formula  symmetry  system  method  result
Ba2PtAu  Fm-3m  -  r2SCAN  formation energy -0.80 eV per atom
Zr4Ir4Sb4O  Cmm2  no spin  r2SCAN  density 10.40 g/cm³; cohesive energy 6.02 eV/atom
sylvanite (AgAuTe4)  -  -  r2SCAN+rVV10  magnetic moment 0.00 μB per atom
gamma-ZrH  P42/mmc  (101) surface  r2SCAN+rVV10  work function 4.00 eV
SiO2: α-quartz with 1 N and 2 Si added, and 1 O removed, in charge state −1, structure cc70b4  -  -  r2SCAN  energy from the start -6.96 eV
Ni-doped Ti Σ7(21-30) GB  -  -  PBE  work of separation 3.32 J/m²; segregation energy -0.789 eV per solute; segregation energy of the least bound solute -0.789 eV
H2N–Si(O)–O–Si–CN dimers at +0.5% strain  -  -  Quantum ESPRESSO (PBE, equivalent core)  O 1s shift -0.52 eV; Si 2p shift of the left atom 1.93 eV
CsIrSn  No. 129  -  PBE  volume 34.4 Å³ per atom